Simulation summary

BaGeRb2Te4 [#1]
functional: r²SCAN+rVV10
crystallographic density D<sub>x</sub>: 4.68 g/cc
signed distance to the hull of all other phases (positive above): 11 meV/atom
cohesive energy per atom: 3.35 eV/atom

Ac<sub>2</sub>O<sub>2</sub>S [P-3m1]
functional: r2SCAN
crystallographic density D<sub>x</sub>: 7.77 g/cc
signed distance to the hull of all other phases (positive above): -117 meV/atom
cohesive energy per atom: 6.55 eV/atom

CoHf<sub>2</sub>NbS<sub>6</sub> [R-3]
functional: r2SCAN
crystallographic density D<sub>x</sub>: 6.15 g/cc
signed distance to the hull of all other phases (positive above): 92 meV/atom
cohesive energy per atom: 5.55 eV/atom
N(E<sub>F</sub>): 0.28 per eV per atom

L12 Ni<sub>3</sub>Cu
functional: r2SCAN
crystallographic density D<sub>x</sub>: 9.30 g/cc
signed distance to the hull of all other phases (positive above): 54 meV/atom
cohesive energy per atom: 4.41 eV/atom
N(E<sub>F</sub>): 0.83 per eV per atom